First-principles data

Formula; Symmetry; Theory; Remark; Mixing enthalpy with respect to Imm2 HfTiGe2O8 and Imm2 HfTiSi2O8 [meV/atom]
HfTiSiGeO8; Imm2; HSE06; doubtful: the cell and its end members may not have kept one structure; 2.639